Simulation summary

alpha-alumina, Ga_Al-O_i, in its lowest form at each charge by r²SCAN (remark: the supercell may bias an open shell's anisotropy; not checked against measurements) => dE_f/dε_∥ ((001) biaxial strain, tension positive, charge state +1, EF = E_VBM) -253 meV/%, minimum ∂E_form/∂ε over orientations, uniaxial tension along [100] with lateral relaxation, charge state +1, Fermi level at Ev -137 meV/%, max. dE_f/dε over orientations (uniaxial stress ∥ [100], tensile ε > 0, q = +1, EF = E_VBM) -59 meV/%
monoclinic hafnium oxide, Mg_Hf-Nb_Hf, in its lowest form at each charge by r²SCAN (remark: the supercell may bias an open shell's anisotropy; not checked against measurements) => dE_f/dε_∥ ((001) biaxial strain, tension positive, charge state -2, EF = E_VBM) -14 meV/%, rate of change of formation energy with axial tensile strain, stress applied along [100] only, charge -2, electron chemical potential at the valence band maximum -80 meV/%
HfZrO4 (Pc), C on O's site next to Y on Zr's site, an ordered alloy, in its lowest form at each charge by DD-r²SCAN (remark: the supercell may bias an open shell's anisotropy; not checked against measurements) => dE_f/dε_∥ ((001) biaxial strain, tension positive, charge state +2, EF = E_VBM) -215 meV/%, rate of change of formation energy with axial tensile strain, stress applied along [100] only, charge +2, electron chemical potential at the valence band maximum -66 meV/%